First-principles data

CsCl2 [I4/mmm], -1.5% [100] uniaxial strain | TPSS | calculated bandgap: 2.6 eV
CrB-type CaSi, -1% [100] uniaxial strain | PBEsol | min. optical phonon freq. at Γ (imag. as negative): 154.2 cm^-1 | total EPC strength λ: 0.253 | electronic mean free path at T = 300 K: 8.955 nm
CdPb3S2Se2 [Pmm2] | HSE06 | calculated bandgap: 0.5 eV
Ga7P2Sb5 [R3m] | PBEsol | Hill shear modulus: 34.67 GPa | Hill-averaged Young's modulus: 86.61 GPa | c11: 108.2 GPa | c12: 33.57 GPa | c13: 28.51 GPa | c33: 120.4 GPa